Simulation summary

According to HSE, the (100) face of Cd1 O3 Zn2 (I4̄m2) (slab thickness = 5.0 Å) has a surface formation energy of 0.9 J/m².
According to GGA-PBEsol, the (11-20) surface of KLi2AcBi2 (P-3m1) (9.8 Å film) has a surface formation energy of 0.6 J/m².
According to DFT-LDA, the (100) face of As1 Ba2 Sb1 Zn1 (P2₁/m) (slab thickness = 14.9 Å) (remark: doubtful: it includes the strain energy of another functional's geometry) has a surface formation energy of 0.4 J/m².
At the r²SCAN level, the (11-20) surface of KCaBiI6 (P312) (15.8 Å film) shows a surface formation energy of 0.2 J/m².
At the GGA-PBEsol level, the (112̄0) face of eta-Ti₃N₂ (slab thickness = 4.5 Å) shows a surface formation energy of 2.8 J/m².
According to r2SCAN+rVV10, the (100) face of ordered Mg₀.₆Hg₀.₄Se (I4̄m2) (slab thickness = 8.5 Å) has a surface formation energy of 0.5 J/m².
According to DFT-LDA, the (100) face of Bi2 S1 Sc2 Sr2 (I4/mmm) (slab thickness = 4.9 Å) (remark: doubtful: it includes the strain energy of another functional's geometry) has a surface formation energy of 0.8 J/m².
According to DFT-LDA, the (112̄0) face of In1 P1 S1 Zn1 (R3m) (slab thickness = 12.0 Å) (remark: doubtful: it includes the strain energy of another functional's geometry) has a surface formation energy of 0.6 J/m².
According to HSEsol, the (100) face of Sc5 Se4 Si1 (I4/m) (slab thickness = 17.1 Å) (remark: doubtful: it includes the strain energy of another functional's geometry) has a surface formation energy of 1.0 J/m².
According to r²SCAN, the (11-20) surface of Sn4GeTe5 (R-3m) (8.8 Å film) (remark: doubtful: it includes the strain energy of another functional's geometry) has a surface formation energy of 0.2 J/m².
According to GGA-PBEsol, the (110) face of Ag1 Cs1 Se3 U1 (Cmcm) (slab thickness = 4.0 Å) has a surface formation energy of 0.6 J/m².
At the mBEEF level, the (010) surface of Y2Se3 (C2/c) (18.0 Å film) (remark: doubtful: it includes the strain energy of another functional's geometry) shows a surface formation energy of 0.4 J/m².
According to GGA-PBEsol, the (010) surface of CrIr5 (Cmmm) (22.7 Å film) has a surface formation energy of 3.1 J/m².
According to MACE-MPA-0 (machine-learned potential), the (001) face of Al3 Fe2 (I4/mmm) (slab thickness = 14.2 Å) has a surface formation energy of 1.1 J/m².
According to r²SCAN, the (110) face of Ga1 I5 Rb4 (I4) (slab thickness = 15.9 Å) has a surface formation energy of 0.2 J/m².
At the WC level, the (112̄0) face of As1 B3 P2 (P3m1) (slab thickness = 8.1 Å) (remark: doubtful: it includes the strain energy of another functional's geometry) shows a surface formation energy of 2.0 J/m².
At the HSE level, the (100) face of Cl1 I1 Pb1 (P4/nmm) (slab thickness = 11.8 Å) shows a surface formation energy of 0.0 J/m².
According to MACE-MPA-0 (machine-learned potential), the (001) face of Ba1 Ge1 Ni1 (Cmce) (slab thickness = 7.7 Å) has a surface formation energy of 0.9 J/m².
According to r²SCAN, the (001) surface of Sr2CuP2O8 (C2/m) (18.8 Å film) (remark: not the ground state) has a surface formation energy of 0.4 J/m².
According to HSE, the (110) face of ordered Sr₀.₈Ca₀.₂Te (I4/mmm) (slab thickness = 13.1 Å) has a surface formation energy of 0.3 J/m².
At the SevenNet-l3i5 (machine-learned potential) level, the (010) face of Hf1 O8 Ti2 W1 (Cmmm) (slab thickness = 10.0 Å) shows a surface formation energy of 0.6 J/m².
At the HSE03 level, the (010) surface of Nb2CuSi2 (Immm) (12.9 Å film) (remark: doubtful: it includes the strain energy of another functional's geometry) shows a surface formation energy of 2.2 J/m².
According to HSE, the (11-20) surface of CaMg2AsSb (P3m1) (9.0 Å film) has a surface formation energy of 0.7 J/m².
According to vdW-DF3-opt1, the (001) face of Ir8 W1 (I4/mmm) (slab thickness = 3.8 Å) (remark: doubtful: it includes the strain energy of another functional's geometry) has a surface formation energy of 3.5 J/m².
At the HISS level, the (001) face of Pd1 Si1 Ti1 (Pnma) (slab thickness = 14.7 Å) (remark: doubtful: it includes the strain energy of another functional's geometry) shows a surface formation energy of 2.5 J/m².
At the WC level, the (110) face of Sb5 Sc4 Ti1 (I4/mmm) (slab thickness = 11.5 Å) (remark: doubtful: it includes the strain energy of another functional's geometry) shows a surface formation energy of 0.7 J/m².
At the r²SCAN level, the (001) face of Cd1 Ge1 K2 Se4 (I4̄2m) (slab thickness = 10.2 Å) shows a surface formation energy of 0.8 J/m².
According to MACE-MPA-0 (machine-learned potential), the (110) face of Cr1 Hf2 Rh1 (P4/mmm) (slab thickness = 6.8 Å) has a surface formation energy of 1.8 J/m².
According to BEEF-vdW, the (100) face of ordered GaAs₀.₅Sb₀.₅ (P2₁) (slab thickness = 7.6 Å) (remark: doubtful: it includes the strain energy of another functional's geometry) has a surface formation energy of 0.3 J/m².
According to HISS, the (001) surface of MoAl2 (Cmcm) (7.3 Å film) (remark: doubtful: it includes the strain energy of another functional's geometry) has a surface formation energy of 2.6 J/m².
At the EAM (force field) level, the (110) surface of TiTaW2 (F-43m) (9.0 Å film) shows a surface formation energy of 2.1 J/m².
At the HSE level, the (101) surface of Ti4CoBi2 (I4/mcm) (6.5 Å film) (remark: doubtful: it includes the strain energy of another functional's geometry) shows a surface formation energy of 1.6 J/m².